Simulation summary

compound  space group  system  theory  E_vac − E_VBM [eV]  observed
trigonal Sn2PbSeTe2  P3m1, No. 156  (11-20) slab, t_film = 4.4 Å  RPBE  4.5  -
monoclinic Ge5SSeTe3  Cm, No. 8  (010) slab, t_film = 8.2 Å  DFT (LDA)  5.1  -
cubic SnF2 (tin(II) fluoride)  Fm-3m, No. 225  (111) slab, t_film = 16.7 Å  DFT (LDA)  5.6  -
orthorhombic tridymite (silicon dioxide)  C222_1, No. 20  (110) slab, t_film = 4.4 Å  HSE06@PBE  9.8  SiO2 (amorphous): ionisation energy 9.4 eV
monoclinic ordered Mg0.5Zn0.5O  C2/m, No. 12  (100) slab, t_film = 6.4 Å  AM05  5.0  -
α-molybdic oxide  -  two-dimensional (2D) nanosheet, 1-layer slab  DFT (LDA)  8.7  MoO3 (Pnma): ionisation energy 9.5 eV
WS2 (tungsten disulphide)  -  neutral V_W in a sheet, with +1.2% equibiaxial in-plane strain applied to a 36-atom cell  HSEsol  6.1  -
NaLi2Sc3N3Cl3  Cm  (010) surface, 15.0 Å film  DFT (PBEsol)  5.0  -